First-principles data

When LiGdOSe (P4/nmm) is calculated with DFT-r2SCAN, the Neel temperature is 2.3 K.
When Cs2CrH5 (P4/mmm) is calculated with DFT-r2SCAN, the Neel temperature is 36 K, the mean field temperature is 160 K, the Curie Weiss temperature is -172 K, the magnon bandwidth is 26 meV, the fastest magnon speed is 15 km/s and the slowest magnon speed is 3.4 km/s.
We ran r²SCAN+U on EuSc2Se4 (Pnma) and found that its Neel temperature is 7.5 K, its mean field temperature is 14 K, its Curie Weiss temperature is 7.6 K, its magnon bandwidth is 1.7 meV, its fastest magnon speed is 0.25 km/s and its slowest magnon speed is 0.12 km/s.
When Sr3NiOs2O9 (P-3m1) is calculated with DFT-r2SCAN, the Neel temperature is 319 K, the Curie Weiss temperature is -494 K, the magnon bandwidth is 182 meV, the fastest magnon speed is 32 km/s and the slowest magnon speed is 14 km/s.
When Mo2FePt (Pmmm) is calculated with DFT-r2SCAN, the Neel temperature is 274 K, the mean field temperature is 391 K, the Curie Weiss temperature is -462 K, the magnon bandwidth is 167 meV and the fastest magnon speed is 58 km/s.
We ran DFT-r2SCAN on Ca3Mn2O7 (I4/mmm) and found that its Neel temperature is 110 K, its mean field temperature is 246 K, its Curie Weiss temperature is -365 K, its magnon bandwidth is 41 meV and its fastest magnon speed is 15 km/s. In experiments on Ca3Mn2O7 (Cmc21), the Néel temperature is 120 K.
We ran DFT-r2SCAN on NiRuRh6 (P4/mmm) and found that its Neel temperature is 120 K, its mean field temperature is 158 K, its Curie Weiss temperature is -66 K, its magnon bandwidth is 89 meV, its fastest magnon speed is 45 km/s and its slowest magnon speed is 25 km/s.
When Sr2NiRh (Amm2) is calculated with DFT-r2SCAN, the Neel temperature is 106 K.